DFT results

Within HSE06, interstitial Ag in anatase titanium dioxide (remark: a lower state may be missing; this method missed its lab check on levels) is found to have a zero phonon line (electron capture at charge +3) of 1.94 eV, a relaxation energy (electron capture at charge +3) of 1.22 eV, a mean phonon energy (electron capture at charge +3) of 74 meV, a lower bound on the Huang Rhys factor (electron capture at charge +3) of 16.4 and a classical barrier to nonradiative capture (electron capture at charge +3) of 0.11 eV.
Within HSE06 on r2SCAN geometries, an O atom (bonded to 3 In and 1 Ga at 1.91 to 2.34 Å) in amorphous In-Ga oxide (In:Ga = 3:1) (defect-free, quenched sample 2) (remark: such values missed their lab check; a learned potential made the glass) is found to have a quadrupole coupling C_Q of ¹⁷O of 2.54 MHz.
The reaction O-TaCl4* + NH3 → O-TaCl3(NH2)* + HCl (co-reactant's ligand exchange; following O-H* + TaCl5 → O-TaCl4* + HCl; the grafted Ta is bonded to one O and one OH of the surface) on α-cristobalite SiO$_2$(101) with 4.9 Q3 silanols (single Si-OH) per nm² (1.63 nm² cell) was studied in transition-state theory on rev-vdW-DF2//r2SCAN+rVV10 (remark: r2SCAN+rVV10 missed its lab check on barriers; the products lie above the transition state), where its log10 of the rate of crossing the barrier in s⁻¹ (from the gas at 1 Torr, per free site, 400 °C) equals 2.1, its log10 of the rate constant of crossing the barrier in s⁻¹ (from the adsorbed state, 100 °C) equals -5.4, its log10 of the rate constant of crossing the barrier in s⁻¹ (from the adsorbed state, 200 °C) equals -1.7, its log10 of the rate constant of crossing the barrier in s⁻¹ (from the adsorbed state, 300 °C) equals 0.7 and its log10 of the rate constant of crossing the barrier in s⁻¹ (from the adsorbed state, 400 °C) equals 2.4.
A Ga atom (bonded to 6 O; 3.86 Å from the defect) at interstitial H (charge -1; as H on metal; nearest metals Zn at 1.6 Å, In at 1.9 Å, Ga at 2.8 Å, In at 2.9 Å and In at 2.9 Å) in a-In–Ga–Zn–O with cation ratio In:Ga:Zn = 1:2:1 was studied in HSE06 on r2SCAN geometries (remark: such values missed their lab check; a learned potential made the glass; usually not the lowest form at this charge), where its quadrupole coupling C_Q of ⁷¹Ga equals 13.9 MHz.
a free-standing (-101) film of 8 cation layers cut from monoclinic (P21/c) Hf0.5Zr0.5O2 (Hf and Zr in alternate planes, with 1 × (O added as a peroxide) on each face per 35 Å² cell) was studied in HSE06 on r2SCAN+rVV10 geometries (remark: not checked against measurements; the k-mesh can miss a band edge), where its ionisation energy (face with the higher vacuum level) equals 8.17 eV, its ionisation energy (face with the lower vacuum level) equals 6.92 eV, its electron affinity (face with the higher vacuum level) equals 3.58 eV, its electron affinity (face with the lower vacuum level) equals 2.33 eV and its calculated band gap (counting any surface states) equals 4.59 eV.
Within rev-vdW-DF2//r2SCAN+rVV10, the reaction Ge (adatom) + Si (top layer) → Ge (top layer) + Si (adatom) (an adatom's exchange into the top layer) on clean, fully strained Si$_{0.75}$Ge$_{0.25}$(001)-2×1, lattice-matched in plane to Si (strain −1.0%) (2.36 nm² cell) (remark: not checked against measurements; one random arrangement of the alloy) is found to have a reaction energy of 0.29 eV.
Within HSE06-D3(BJ)//r2SCAN+rVV10 with a ωB97M-V cluster correction, the reaction Si3H8(g) → Si3H7* + H* (dissociative adsorption) at the two atoms of one dimer (bare Si and bare Si) on otherwise H-passivated Si(001)-(2 × 1) surface (2.36 nm² cell) (remark: not checked against measurements) is found to have an adsorption energy before reaction (negative if bound) of -0.76 eV and a reaction energy (from the separated reactants to the product) of -2.78 eV.
Within HSE06 on r2SCAN geometries, a Ga atom (bonded to 4 O at 1.82 to 1.89 Å) in amorphous In-Ga-Zn oxide (In:Ga:Zn = 4:2:3) (defect-free, quenched sample 6) (remark: such values missed their lab check; a learned potential made the glass) is found to have a quadrupole coupling C_Q of ⁷¹Ga of 18.8 MHz.